First-principles data

Formula; System; Method; Remark; Result
GaN(10-10) surface passivated with one fluorine atom on every top-layer gallium and one hydrogen atom on every top-layer nitrogen; etch step *Ga + *NH + HCl(g) + H2O(g) → *Ga-Cl + *NH-H + H2O(g) (HCl splitting its H-Cl bond over Ga and NH, with H2O as the proton's relay), 0.99 nm² slab model; transition-state theory on RPBE//r²SCAN+rVV10; "not checked against measurements; a barrierless path may exist"; "log10 of the rate constant of crossing the barrier in s⁻¹ (from the adsorbed state, 25 °C) -27.2; log10 of the rate constant of crossing the barrier in s⁻¹ (from the adsorbed state, 250 °C) -11.2"
bare Rh(111); "surface Rh atom (bonded to 9 Rh, and to Ga of the adsorbate; level with the adsorbate-free surface's top heavy atom) beside intact adsorbed GaCl3, coverage 1.01 per nm²"; r²SCAN+rVV10; at best metastable, as a reacted form is lower; "shortest bond length Rh-Rh 2.65 Å; longest bond length Rh-Rh 2.73 Å; bond length Rh-Ga (to the adsorbate) 2.38 Å"